Calculations on a surface O atom (bonded to H and 2 Ga; 1.8 Å below the adsorbate-free surface's top heavy atom) beside reacted F2 (split into F (on Ga and Zn) and F (on Ga)) on non-crystalline InGaZnO<sub>4</sub> carrying 6.9 OH per nm² of surface (surface coverage 0.86 nm⁻²) with PBEsol ΔSCF on r2SCAN+rVV10 geometries (remark: its lab check passed, but had no case like this; one small patch, and a learned potential made the glass; the surface is metastable, as it has a lower form; other products may be lower) yield a core-level O 1s binding energy (from the vacuum level of the adsorbate-free surface, calibrated to one measured line) of 536.16 eV and a core-level O 1s binding-energy shift (relative to the substrate's own line) of 1.51 eV.

With transition-state theory on HSE06-D3(BJ)//r2SCAN+rVV10, we obtain for the reaction [C4H9O3P]H* + Hf(NEtMe)4 → [C4H9O3P]Hf(NEtMe)3* + HNEtMe (Hf(NEtMe)4 = tetrakis(ethylmethylamido)hafnium) at a full inhibitor layer of butylphosphonic acid (bound by BuPO3H2 + OH* → PC4H10O3* + H2O; 3.4 per nm²) on non-crystalline SiO<sub>2</sub> with 4.1 surface OH groups per square nanometer (A = 1.45 nm², P = 10 Pa) (remark: not checked against measurements; a chelated product may be lower; from a constrained structure, not a true saddle; one patch of a glass that a learned potential made; the slab has a lower form; the top may be a constrained point on the way into the layer; with estimated vibrations) a log10 of the reverse rate constant in s⁻¹ (250 °C) of -1.8.

With r2SCAN (VASP), we obtain for Al substituting for Si at the I3-type (T2) stacking fault on the (0001) plane of hexagonal Si (P6<sub>3</sub>/mmc) (net charge -1, measured from its energy on the bulk site) (remark: not checked against measurements) a site energy (1.2 Å from the fault's middle, in hexagonal stacking) of 0.024 eV, a site energy (2.0 Å from the fault's middle, in cubic stacking) of 0.031 eV, a site energy (4.3 Å from the fault's middle, in cubic stacking) of 0.030 eV, a site energy (5.1 Å from the fault's middle, in hexagonal stacking) of 0.023 eV and a site energy (13.8 Å from the fault's middle, in hexagonal stacking) of 0.000 eV.

With r2SCAN, we obtain for carbon replacing hafnium in tetragonal HfO<sub>2</sub> (remark: this charge state isn't settled) a distance from the C atom to its nearest neighbour, O (charge -2) of 1.34 Å, a displacement of the C atom from the lattice site (charge -2) of 0.68 Å, a distance from the C atom to its nearest neighbour, O (charge -3) of 1.43 Å and a displacement of the C atom from the lattice site (charge -3) of 0.75 Å.

Calculations on the reaction CCCC* → 2 C2* on Ru(10-15) with RPBE//rev-vdW-DF2 yield an activation barrier from the adsorbed reactant of 0.53 eV.

With optB88-vdW//rev-vdW-DF2, we obtain for NH<sub>2</sub> adsorbed on Br-precovered Mo(110) with 6.2 Br atoms per nm² (supercell area of 1.12 nm²) (remark: the same calculation in rev-vdW-DF2 missed its lab check on clean surfaces) a formation energy (against NH3(g) and H2(g)) of -1.13 eV and a change in adsorption energy from the clean surface (positive if weaker) of 0.13 eV.

With RPBE on rescaled r2SCAN geometries, we obtain for hydrogen at an interstitial site in cubic RuAl (Pm-3m) (at 1 bar H<sub>2</sub>, assuming no compound formation) (remark: not checked against measurements) a log10 of the solubility in H atoms per host atom (100 °C) of -10.3, a log10 of the solubility in H atoms per host atom (400 °C) of -7.0 and a log10 of the solubility in H atoms per host atom (800 °C) of -5.5.

Calculations on an O atom (neighbours Zn at 1.97 Å (which has 3 O), In at 2.08 Å (5 O), In at 2.11 Å (5 O), Zn at 2.30 Å (5 O); 2.43 Å from the defect) at an O vacancy holding one H (charge +1; as H on metal; the missing O was bonded to 1 In and 3 Zn; nearest metals Zn at 1.9 Å, Zn at 2.0 Å, Zn at 2.1 Å, Zn at 2.7 Å and In at 3.0 Å) in amorphous indium-zinc oxide (1:1 In:Zn) with r2SCAN (remark: such values missed their lab check; a learned potential made the glass; includes a lasting rearrangement of the glass) yield a quadrupole coupling C_Q of ¹⁷O of 2.23 MHz and a field-gradient asymmetry η of 0.65.

Calculations on a surface Zr atom (bonded to 6 O, and to N of the adsorbate; 0.8 Å below the adsorbate-free surface's top heavy atom; one of 2 alike) beside intact adsorbed Hf(NEtMe)4 on bare monoclinic ZrO2(-111) (coverage 0.75 per nm²) with PBEsol ΔSCF on r2SCAN+rVV10 geometries (remark: its lab check passed, but had no case like this; less sure for a transition metal in a compound) yield a core-level Zr 3d5/2 binding-energy shift (relative to the substrate's own line) of -0.31 eV.

Calculations on the second transition state in the aqueous oxidation of the Si-H bond of Si(OSiH3)3-H (a cluster model of silicon's native oxide) by H2O2 with F⁻ (3 further explicit waters, etchant at 1 mol/L, its parts already together, multistep oxidation; at this point: H-O forms, Si-H breaks, O-O breaks and 2 H transfers) with ωB97M-V/SMD//B3LYP-D4 (remark: probably too high, as this functional overestimates saddles with a long O-O bond) yield a Si-H Wiberg bond order (bond to the leaving group) of 0.49, an intrinsic atomic orbital charge on the central Si of 1.71 e and an intrinsic atomic orbital charge on the leaving H of -0.16 e.

With B2GP-PLYP-D3(BJ)//ωB97X-D3(BJ), we obtain for gaseous Ni(iPr-amd)⁺ (triplet, cation of: (N,N'-diisopropylacetamidinato)nickel) (remark: the singlet is spin-contaminated, so the true gap is probably about twice this) an electronic energy of the singlet relative to the triplet of 0.45 eV.

Calculations on a phosphorus–gallium divacancy (V<sub>P</sub>–V<sub>Ga</sub>) in cubic GaP (charge +2, spin 1, about Cs symmetry, nucleus: Ga with 4 P at 2.35 to 2.37 Å, 2.35 Å from the atom with the most spin) with HSE06 (remark: the isotropic part lacks core polarization) yield a principal ⁶⁹Ga hyperfine value (smallest in size) of -23.7 MHz, a principal ⁶⁹Ga hyperfine value (middle in size) of -26.0 MHz and a principal ⁶⁹Ga hyperfine value (largest in size) of -27.6 MHz.